Simulation summary

formula & symmetry & system & functional & E$_{vac}$ − E$_{F}$ [eV] \\
\hline
MnAu & P4/mmm & (211) surface & DFT-r2SCAN & 4.18 \\
trigonal In$_{2}$Li$_{7}$(0001) surface & P-3m1, No. 164 & - & DFT-r2SCAN & 2.94 \\
hexagonal GaSrGe(10-13) surface & P6$_{3}$/mmc, No. 194 & - & DFT-r2SCAN & 3.40 \\
L12 PdCu3 & Pm-3m & (211) surface & DFT-r2SCAN & 4.60 \\
Ti4Cd3 & I4/mmm & (105) surface & DFT-r2SCAN & 4.00 \\
V5SiB2 & I4/mcm & (102) surface & DFT-r2SCAN & 4.26 \\
orthorhombic Al$_{2}$Y$_{5}$O$_{2}$(010) surface & Imma, No. 74 & - & DFT-r2SCAN & 2.74 \\
tetragonal Sc$_{5}$GeTe$_{4}$(001) surface & I4/m, No. 87 & - & DFT-r2SCAN & 3.38 \\
tetragonal Pd$_{9}$Mn$_{2}$Sb(113) surface & P4/mmm, No. 123 & - & DFT-r2SCAN & 4.76 \\
PrMgGa3 & Cmcm & (010) surface & DFT-r2SCAN & 3.91 \\
tetragonal Tl$_{3}$Y$_{2}$(210) surface & P4/m, No. 83 & - & DFT-r2SCAN & 3.57 \\
hexagonal Al$_{3}$Pd$_{2}$Y(11-20) surface & P6/mmm, No. 191 & - & DFT-r2SCAN & 4.22 \\
monoclinic FeMnB(20-1) surface & C2/m, No. 12 & - & DFT-r2SCAN & 4.61 \\
orthorhombic PtSmGe(210) surface & Pnma, No. 62 & - & DFT-r2SCAN & 3.48 \\
Zr5Al3N & P63/mcm & (10-12) surface & DFT-r2SCAN & 4.01 \\
Sc3N2S & P63/mmc & (10-10) surface & r2SCAN+rVV10 & 2.86 \\